Calculated properties

a free-standing (010) film of 10 cation layers cut from θ (C2/m) Al2O3 (indexed on a 11.8 × 2.9 × 5.6 Å cell, with 6 H2O taken up on each face per 64 Å² cell) was studied in r2SCAN+rVV10 (remark: not checked against measurements), where its E − E(bulk R-3c corundum + free H2O) at 0 K equals 5.0 meV per cation and its parent-crystal energy versus bulk α (corundum, R-3c) phase equals 76.9 meV per cation.